Simulation summary

molybdenum disilicide in I4/mmm, no. 139, cleavage fracture on a (001) plane decorated with B_Si substitutional defects, C11b structure, B sheet of 2.44 nm⁻² or 1 per 4 primitive surface cells, uncharged cell, fracture plane between atomic layers spaced 1.33 Å, Si outermost on each face
functional: RPBE on rescaled r²SCAN geometries
remark: not checked against measurements; may be of another magnetic state
change in relaxed ideal work of fracture per B atom (energy at the new surface minus that in the bulk, negative if embrittling): -1.07 eV
relative change in relaxed work of separation with respect to the pure crystal: -9.4 %
Griffith work of fracture after relaxation (both fracture surfaces together): 3.94 J/m2